Simulation summary

According to optB88-vdW, Mg2NiCu3 (R-3m, #166) has a volume of 14.0 Å³/atom.
According to rVV10, CHN (I4mm, #107) (under 4 GPa pressure) (remark: without LO-TO splitting) has a highest zone-center phonon of 3095 cm-1.
According to HSE06, Mg2MnIBr5 (Cm, #8) (AFM, alternating (110) planes) has a magnetic moment of 0.00 μB/atom.
According to PET-OMat-S (machine-learned potential), CuFeP2 (P21/m, #11) has a volume of 12.6 Å³/atom.
At the MS2 level, Ir5CoNi2 (I4/mmm, #139) shows a calculated band gap of 0.00 eV.
According to r2SCAN+D4, ordered Cs0.5Rb0.5Br0.5I0.5 (P4/mmm, #123) has a calculated band gap of 4.45 eV.
At the PBEsol level, brownmillerite Sr2In2O5 (Ima2) (-1.6% biaxial strain in the (100) plane) shows an energy relative to the unstrained cell of 4.321 meV/atom and a mean in-plane stress, positive in tension of -2.687 GPa.
At the PBEsol+D3(BJ) level, TiO2 (Fd-3m, #227) shows a calculated band gap of 3.36 eV. Experiment gives TiO2 (phase not stated) a band gap of 3.2 eV (pure).
According to PET-OMat-S (machine-learned potential), Hf5MnCo4 (P4/mmm) has an elastic constant C44 of 57.75 GPa, a Poisson's ratio (Hill average) of 0.308, a longitudinal speed of sound in a polycrystal of 4.320 km/s, a transverse speed of sound in a polycrystal of 2.274 km/s and an elastic Debye temperature of 302.3 K.
According to r²SCAN, Tl2SnF6 (Fm-3m, #225) has a density of 6.575 g/cm³, a mean distance to the nearest neighbour of 2.222 Å, a lattice constant a of 8.654 Å and a mean distance from the F site to its first shell of neighbours of 1.981 Å.
At the PBEsol level, Mn2Co2Ni5 (C2/m, #12) shows a volume of 10.7 Å³/atom.
According to SevenNet-l3i5+D3(BJ) (machine-learned potential), In4GaScN6 (P3, #143) has an elastic constant C44 of 46.58 GPa, a Poisson's ratio (Hill average) of 0.337, a longitudinal speed of sound in a polycrystal of 5.729 km/s, a transverse speed of sound in a polycrystal of 2.843 km/s and an elastic Debye temperature of 387.6 K.
At the r²SCAN level, ordered In0.5Al0.5P0.5As0.5 (P3m1, #156) shows a calculated smallest direct gap of 1.333 eV.
According to rev-vdW-DF2, WMo2S5Te (P3m1) has a volume of 18.9 Å³/atom.
At the BEEF-vdW level, Ca2IrO4 (I4/mmm, #139) shows a bulk modulus of 141 GPa.
According to r2SCAN+D3(BJ), C16H10HgN4O2 (P-1, #2) (under 1 GPa pressure) (remark: doubtful) has a hole mass (harmonic mean over directions) of 1.502 m_e.
At the HLE17 level, AgAlSiTe2Se2 (P1, #1) shows an electron effective mass of 0.59 m_e.
According to r²SCAN, CaMoN2 (Pmmn) has a volume of 12.8 Å³/atom.
According to PBEsol, ScCr2AlO6 (R3, #146) has a bulk modulus of 224 GPa.
According to r²SCAN, SrMnSeO6 (P312, #149) has a volume of 12.5 Å³/atom.
At the HSE06 level, AsInS2 (R3m, #160) shows a formation energy of -0.09 eV/atom.
At the PBEsol level, wurtzite GaAs (P63mc, #186) (shear strain of +5.4% between the [0001] and [1-100] directions) shows an electron effective mass of 0.03 m_e. In the lab, unstrained GaAs (cubic, F-43m) shows an electron mass of 0.067 m_e (300 K).
At the SevenNet-0 (machine-learned potential) level, CoIrAgCu (Pmm2, #25) shows a shear modulus (Hill average) of 36.16 GPa, a Young's modulus (Hill average) of 100.9 GPa, a Poisson's ratio (Hill average) of 0.395, a longitudinal speed of sound in a polycrystal of 4.057 km/s, a transverse speed of sound in a polycrystal of 1.690 km/s and an elastic Debye temperature of 237.0 K.
According to r²SCAN, SmMn2Sn2 (I4/mmm) has a magnetic moment of 1.18 μB/atom.
At the r²SCAN level, TlBr2I (P63/mmc, #194) shows a calculated band gap of 1.95 eV.
At the r2SCAN+rVV10 level, ordered Zr0.25Ti0.75Se2 (R-3m, #166) shows a formation energy of -1.35 eV/atom.
At the OFR2 level, NbTa2VC3 (R3m, #160) shows a density of states within about 0.2 eV of the Fermi level of 0.455 states/eV per atom.
At the PBEsol level, RaVF6 (R-3m) shows a largest spin moment on one atom of 0.954 μB.
At the r²SCAN level, NbWCo8 (P4/m, #83) shows a magnetic moment of 1.13 μB/atom.
At the WC level, LaLiCdAs2 (P3m1, #156) (-1.5% biaxial strain parallel to (0001)) shows an electron effective mass of 0.37 m_e.
At the PBEsol level, Ga2Al4N3As3 (P3m1) (-1.6% uniaxial strain along [1-100]) shows a volume of 16.1 Å³/atom.
At the PBEsol level, MnFeZrGe2 (I-4m2) (at 3 GPa) shows a density of states within about 0.2 eV of the Fermi level of 0.646 states/eV per atom, a spin polarisation near the Fermi level of -31.98 % and a largest spin moment on one atom of 2.215 μB.